Calculations on Au_i in zinc blende GeSi (space group F-43m, #216) with r2SCAN meta-GGA yield an Au–Si nearest-neighbour bond length for charge +1 of 2.43 angstrom.